{"formula": "BaPt4Si4", "sg": "I4/m", "case": "(100) surface plane, 12.7 Å thick", "xc": "GGA-PBEsol", "DOS within ~0.2 eV of EF [states/eV per atom]": 0.381}
{"formula": "Sr2PtSn6", "sg": "P-3m1", "case": "(0001) surface plane, 12.0 Å thick", "xc": "r2SCAN+SOC", "remark": "doubtful", "DOS within ~0.2 eV of EF [states/eV per atom]": 0.547}
{"formula": "BaZn2", "sg": "Imma", "case": "(110) surface plane, 8.4 Å thick", "xc": "HISS", "DOS within ~0.2 eV of EF [states/eV per atom]": 0.628}
{"formula": "PtPdNi2", "case": "(11-20) film, t ≈ 8 Å, outermost Pd atoms replaced with Zn", "xc": "GGA-PBEsol", "DOS within ~0.2 eV of EF [states/eV per atom]": 1.409, "degree of spin polarisation around EF [%]": -64.61, "maximum local spin moment [μB]": 0.817}
{"formula": "La3Ag2Zn", "sg": "P4/mmm", "xc": "vdW-DF2", "DOS within ~0.2 eV of EF [states/eV per atom]": 1.091}
{"formula": "L12 CrPt3", "sg": "Pm-3m", "case": "(111) surface, 8.9 Å film", "xc": "MVS", "remark": "doubtful", "DOS within ~0.2 eV of EF [states/eV per atom]": 1.222}
{"formula": "Ir2InGa", "sg": "P4/mmm", "case": "(110) surface, 10.5 Å film", "xc": "r²SCAN", "DOS within ~0.2 eV of EF [states/eV per atom]": 0.511}
{"formula": "CaIrNiP2", "sg": "I-4m2", "case": "(100) surface plane, 3.9 Å thick", "xc": "r²SCAN", "DOS within ~0.2 eV of EF [states/eV per atom]": 0.621}